a free-standing (110) film of 8 cation layers cut from monoclinic (P21/c) ZrO2, 1×2 cell, bare
functional: r2SCAN on r2SCAN+rVV10 geometries
remark: not checked against measurements
E$_{surf}$ (mean of both faces): 1.49 J m⁻²
ΔE vs. bulk monoclinic (P21/c): 448.1 meV per cation
abs. face-to-face vacuum-level offset: 0.00 eV

reaction Ni(cyclo[CCHCHCHCH])* → Ni* + cyclo[CCHCHCHCH]* on Ni-terminated δ-Ni2Si(100) (axes b < a < c)
functional: harmonic transition-state theory on rev-vdW-DF2
remark: this method missed its lab check on barriers; the saddle has no imaginary mode on a rigid slab
decadic logarithm of the forward rate coefficient in s⁻¹ at 200 °C: 4.7
decadic logarithm of the forward rate coefficient in s⁻¹ at 300 °C: 6.1
decadic logarithm of the forward rate coefficient in s⁻¹ at 400 °C: 7.0
lg(k$_{rev}$/s⁻¹) at 300 °C, site-normalised, unit coverages: 10.2